Calculated properties

Q: What does HSE06 give for Zn_Si-B_Si in silicon (charge 0, spin 1/2, about Cs symmetry, nucleus: Si with 3 Si at 2.33 to 2.36 Å and 1 Zn at 2.34 Å, 4.02 Å from the atom with the most spin) (remark: the ground state is unsure; probably depends on the cell's size)?
A: The net spin on the atom (in its Voronoi cell) is 0.001 electrons, the net s spin on the atom (in its PAW sphere) is -0.002 electrons, the net p spin on the atom (in its PAW sphere) is -0.001 electrons and the net d spin on the atom (in its PAW sphere) is 0.002 electrons.

Q: What does DD-PBE0 on HSE06 geometries give for V_Si-V_C in 4H-silicon carbide (4H polytype, charge -1, spin 1/2, on the quasi-cubic site of C and the quasi-cubic site of Si, about Cs symmetry, nucleus: Si with 4 C at 1.80 to 1.92 Å, 4.84 Å from the atom with the most spin, mean of 2 alike)?
A: The net spin on the atom (in its Voronoi cell) is 0.005 electrons.

Task: estimate the HSE06 result for a V_O center in monoclinic hafnia (P21/c, monoclinic) (charge +1, spin 1/2, on the O site with 3 Hf at a mean 2.08 Å, about C1 symmetry, nucleus: Hf with 6 O at 2.03 to 2.22 Å, with the most spin).
Answer: net spin on the atom (in its Voronoi cell) 0.257 electrons, net s spin on the atom (in its PAW sphere) 0.004 electrons, net p spin on the atom (in its PAW sphere) 0.008 electrons and net d spin on the atom (in its PAW sphere) 0.095 electrons

Q: What does DD-PBE0 on HSE06 geometries give for a Cr_In center in cubic indium(III) oxide (charge 0, spin 3/2, on the In site with 6 O at a mean 2.18 Å, about S6 symmetry, nucleus: Cr with 6 O at 2.05 Å, part of the defect and with the most spin)?
A: The net spin on the atom (in its Voronoi cell) is 2.912 electrons.

Task: estimate the PBEsol on HSE06 geometries result for F_i-N_O in alpha-quartz silica (charge -1, spin 1/2, about C1 symmetry, nucleus: Si with 3 O at 1.66 to 1.72 Å, 1 F at 1.72 Å and 1 N at 1.73 Å, 1.73 Å from the atom with the most spin).
Answer: net spin on the atom (in its Voronoi cell) -0.008 electrons

Q: What does r²SCAN on HSE06 geometries give for a Ge_i center in germanium (at the measured lattice, charge +1, spin 1/2, about Cs symmetry, nucleus: Ge with 4 Ge at 2.44 to 2.45 Å, 5.68 Å from the atom with the most spin, mean of 2 alike) (remark: this charge is never the stable one)?
A: The net spin on the atom (in its Voronoi cell) is 0.024 electrons.

Q: What does HSE06 give for V_Si-V_Ge in zinc blende SiGe (F-43m, cubic) (an ordered alloy, charge +1, spin 1/2, about Cs symmetry, nucleus: Ge with 3 Si at 2.38 to 2.40 Å, 6.11 Å from the atom with the most spin)?
A: The net spin on the atom (in its Voronoi cell) is 0.206 electrons, the net s spin on the atom (in its PAW sphere) is 0.016 electrons, the net p spin on the atom (in its PAW sphere) is 0.091 electrons and the net d spin on the atom (in its PAW sphere) is -0.001 electrons.

Q: What does r²SCAN on HSE06 geometries give for a Cr_Ga center in β-gallium(III) oxide (C2/m, monoclinic) (charge 0, spin 3/2, on the Ga site with 6 O at a mean 2.00 Å, about Cs symmetry, nucleus: Cr with 6 O at 1.96 to 2.04 Å, part of the defect and with the most spin)?
A: The net spin on the atom (in its Voronoi cell) is 2.815 electrons.

Task: estimate the DD-PBE0 on HSE06 geometries result for Fe on Ti's site in anatase TiO2 (I41/amd) (charge +2, spin 2, about Cs symmetry, nucleus: Ti with 6 O at 1.89 to 2.03 Å, 3.02 Å from the atom with the most spin) (remark: a lower, rearranged state exists).
Answer: net spin on the atom (in its Voronoi cell) 0.005 electrons

Task: estimate the DD-PBE0 on HSE06 geometries result for Sn_Ga-N_O in monoclinic IGZO (P2/m, monoclinic) (Ga and Zn ordered in rows, charge +1, spin 1/2, on the O site with 2 Ga and 2 Zn at a mean 2.03 Å, about C1 symmetry, nucleus: Sn with 4 O at 1.96 to 2.14 Å and 1 N at 2.03 Å, part of the defect, 2.03 Å from the atom with the most spin).
Answer: net spin on the atom (in its Voronoi cell) -0.007 electrons

Task: estimate the r²SCAN on HSE06 geometries result for H_i-Al_Si in β-silicon nitride (P63/m, hexagonal) (charge -1, spin 1/2, about Cs symmetry, nucleus: Si with 4 N at 1.73 to 1.74 Å, 2.74 Å from the atom with the most spin) (remark: this charge is never the stable one).
Answer: net spin on the atom (in its Voronoi cell) -0.001 electrons

Q: What does DD-PBE0 on HSE06 geometries give for a Cu_Al center in corundum (aluminum oxide) (charge -1, spin 1/2, about C1 symmetry, nucleus: Cu with 6 O at 1.92 to 2.16 Å, part of the defect and with the most spin)?
A: The net spin on the atom (in its Voronoi cell) is 0.816 electrons.

Task: estimate the DD-PBE0 on HSE06 geometries result for V_O-Al_Hf in monoclinic HZO (Pc, monoclinic) (polar orthorhombic phase, Hf and Zr in alternate (001) planes, charge 0, spin 1/2, on the O site with 2 Hf and 2 Zr at a mean 2.19 Å, about C1 symmetry, nucleus: Zr with 6 O at 2.03 to 2.26 Å, 3.52 Å from the atom with the most spin).
Answer: net spin on the atom (in its Voronoi cell) 0.240 electrons

Q: What does r²SCAN on HSE06 geometries give for C_i-C_i in cubic carbon (Fd-3m, cubic) (charge -1, spin 1/2, about C1 symmetry, nucleus: C with 3 C at 1.36 to 1.43 Å, part of the defect, 2.21 Å from the atom with the most spin)?
A: The net spin on the atom (in its Voronoi cell) is 0.255 electrons.

Task: estimate the DD-PBE0 on HSE06 geometries result for a V_Ga center in gallium phosphide (charge -2, spin 1/2, about C3v symmetry, nucleus: Ga with 4 P at 2.36 to 2.39 Å, 2.36 Å from the atom with the most spin, mean of 3 alike).
Answer: net spin on the atom (in its Voronoi cell) 0.011 electrons

Task: estimate the r²SCAN on HSE06 geometries result for a vacancy of Hf in HfSiO4 (I41/amd) (charge +2, spin 1, about C2 symmetry, nucleus: Si with 4 O at 1.57 to 1.72 Å, 3.37 Å from the atom with the most spin, mean of 2 alike) (remark: the state is in doubt).
Answer: net spin on the atom (in its Voronoi cell) 0.000 electrons